First-principles data

We ran r2SCAN on Ba9Pd in P21/m and found that its formation enthalpy is -0.13 eV atom⁻¹.
When Gd2ScCu in I4/mmm is calculated with PBE, the net magnetization is 0.00 μ_B/atom.